Simulation summary

ωB97M-V//r2SCAN+rVV10 with a CCSD(T) cluster correction gives the ligand transfer F* + NbCl5 → Cl* + NbFCl4, which hands Cl to a top Si atom (originally bonded to 3 O and 1 F) on α-cristobalite SiO₂(101) at a surface fluorine density of 4.9 nm⁻² (1.63 nm² surface cell) (remark: not checked against measurements) an energy of adsorption before the reaction step (negative if bound) of -0.45 eV, a reaction energy from the separated reactants to the separated products of 0.38 eV, a reaction energy from the separated reactants to the adsorbed products, before desorption of -0.06 eV and a product desorption energy of 0.44 eV.
ωB97M-V//r2SCAN+rVV10 with a CCSD(T) cluster correction predicts that the reaction H2(g) + Cl* → H* + HCl(g) (exchange with a surface group; the two bonds swap partners) at a surface Si atom that is rebonded to a step on Cl-covered Si(001)-2×1 with rebonded SB steps (4.73 nm² cell) (remark: not checked against measurements) has an energy of adsorption before reaction, with negative values for bound states of -0.13 eV, a reaction energy from separated reactants to separated products of 0.68 eV and a reaction energy from separated reactants to adsorbed products, before desorption of 0.71 eV.
rev-vdW-DF2//r2SCAN+rVV10 gives the etch step (*Ge)SiF3 + HF(g) → *GeH + SiF4(g) (HF breaking the last Si-Ge back bond; once the site has reacted with 2 HF) on Si0.5Ge0.5(100)-(2×1), with one H on each dimer atom (at a site where one Si atom starts bonded to F at 1.58, F at 1.59, F at 1.59, Ge at 2.37 Å, 1.22 nm² cell) (remark: not checked against measurements; one random arrangement of the alloy) an energy of adsorption before the reaction step (negative if bound) of -0.23 eV, a reaction energy from the separated reactants to the separated products of -1.20 eV, a reaction energy from the separated reactants to the adsorbed products, before desorption of -1.42 eV and a product desorption energy of 0.22 eV.